Compound & System & Functional & Remark & Result \\
\hline
AlN(0001) with 3/4 ML of F (1 ML = one per top-layer Al atom) & C atom (bonded to 3 H and Ga, and to Al of the surface; C-Ga 2.10 Å, C-surface Al 2.08 Å) of intact adsorbed GaMe3, surface coverage 1.00 nm⁻² & r²SCAN+rVV10 & the slab has an unscreened polarization field; at best metastable, as a reacted form is lower; a bond of the surface opens & d_min(C–H) 1.09 Å; C-H bond length (max) 1.11 Å; height relative to the topmost heavy atom of the surface before adsorption 0.4 Å \\
uncovered (100) face of copper & C atom (bonded to 3 H and Si; one of 2 alike) of intact adsorbed SiMe2(NMe2)2, surface coverage 0.99 nm⁻² & r²SCAN+rVV10 & - & d_min(C–H) 1.09 Å; C-H bond length (max) 1.10 Å; C–Si bond length 1.85 Å; height relative to the topmost heavy atom of the surface before adsorption 3.2 Å \\
hydroxylated anatase TiO2(001) surface (4.7 terminal OH/nm²) & C atom (bonded to 3 H and N; one of 8 alike) of intact adsorbed Hf(NMe2)4, surface coverage 0.78 nm⁻² & r²SCAN+rVV10 & the real surface's full reconstruction is left out; at best metastable, as a reacted form is lower & d_min(C–H) 1.09 Å; C-H bond length (max) 1.10 Å; C–N bond length 1.45 Å; height relative to the topmost heavy atom of the surface before adsorption 3.6 Å \\
uncovered (110) face of tantalum & C atom (in CH2O; bonded to 2 H and O, and to 2 Ta of the surface) of the adsorbed product of the step OMe* → H2C=O* + H* (earlier: OMe is adsorbed alone), surface coverage 0.81 nm⁻² & r²SCAN+rVV10 & the product may have lower forms & d_min(C–H) 1.09 Å; C-H bond length (max) 1.14 Å; C–O bond length 1.48 Å; shortest C(adsorbate)–Ta(surface) bond length 2.27 Å; maximum C–Ta bond distance to the substrate 2.49 Å; height relative to the topmost heavy atom of the surface before adsorption 1.7 Å \\